We ran mBEEF on tetragonal NaBa4AuC2O10 [I-42m] (under an applied pressure of 12 GPa) and found that its average volume per atom is 14 Å³/atom. When PtCu2 [Fm-3m] is calculated with HSE, the D(E) averaged from about 0.2 eV below to about 0.2 eV above E_F is 0.263 states/eV per atom and the mean carrier speed at the Fermi energy is 4.119 10⁵ m/s. When tetragonal HfSnO4 [I-4m2] is calculated with GGA-PBEsol, the average volume per atom is 14 Å³/atom. When tetragonal Ag2CuSbSe4 [I-42m] is calculated with PET-OMat-S (machine-learned potential), the elastic stiffness c44 is 20.24 GPa, the Voigt-Reuss-Hill Poisson ratio ν_VRH is 0.380, the polycrystalline longitudinal elastic wave velocity v_l is 3.485 km s⁻¹, the aggregate shear-wave velocity V_S is 1.534 km s⁻¹ and the elastic Debye temperature θ_D is 172.8 K.